Simulation summary

freestanding anatase-phase (I41/amd) TiO$_{2}$ nanosheet with (112) faces and 6 cation layers, 1 O replaced by 2 F apiece on each surface per 29 Å² cell by r²SCAN+rVV10 (remark: not checked against measurements; these methods wrongly put other TiO2 phases below rutile) -> energy relative to the bulk rutile (P42/mnm) phase and free HF and H2O at 0 K 67.2 meV per cation, energy of the crystal that it was cut from relative to the bulk rutile (P42/mnm) phase -4.3 meV per cation